1. β-Si3N4 (P63/m), N on Si's site, charge -2, spin 1/2, about C1 symmetry, nucleus: N with 1 N at 1.42 Å and 2 Si at 1.75 to 1.78 Å, 1.42 Å from the atom with the most spin: DFT-HSE06 ¹⁴N principal hyperfine coupling constant (smallest in magnitude) -5.45 MHz, ¹⁴N A-tensor eigenvalue of intermediate magnitude -6.43 MHz, ¹⁴N hyperfine A-tensor eigenvalue with the largest absolute value 16.7 MHz, core-polarization contribution to the ¹⁴N isotropic hyperfine coupling constant -6.83 MHz